Computed values

| Compound | System | Functional | Remark | Result |
|---|---|---|---|---|
| Co at the Σ11 (113)[1$\bar{1}$0] symmetric tilt grain boundary in fcc Ir | substitutional at Ir site, 1.17 solute atoms/nm² | LDA | - | magnetic moment at the Co solute site 1.12 μ_B |
| aluminum nitride | substitutional Y on the Al site adjacent to an Al monovacancy, μ$_{tot}$(q = -2) = 1 μB, μ$_{tot}$(q = -3) = 0 μB, q = -3 in a metastable atomic configuration | HSE06 | such values missed their lab check | ΔE$_{rel}$ at q = -2, initial geometry q = -3 1.08 eV; S (q = -2, from the q = -3 geometry) 20; ħω_eff, charge state q = -2, along the -2/-3 configuration coordinate 48 meV; ΔE$_{rel}$ at q = -3, initial geometry q = -2 0.93 eV; S (q = -3, from the q = -2 geometry) 20; ħω_eff, charge state q = -3, along the -2/-3 configuration coordinate 41 meV |
| gas-phase reaction HfCl3(OPh) → HfCl3 + OPh | - | a collision-limit estimate on r²SCAN-D4//PBE0-D3(BJ) | not checked against measurements | log₁₀ of the upper-bound high-pressure-limit rate coefficient in s⁻¹ at 200 °C -28.3; log₁₀ of the upper-bound high-pressure-limit rate coefficient in s⁻¹ at 300 °C -20.1; log₁₀ of the upper-bound high-pressure-limit rate coefficient in s⁻¹ at 400 °C -14.4 |
| the reaction CH3CH(CH3)OH* → CH3CH(CH3)O* + H* on Ni(111) | - | rev-vdW-DF2 | this method missed its lab check | activation energy from the adsorbed reactant 0.85 eV; apparent activation energy relative to the gas-phase reactant 0.13 eV |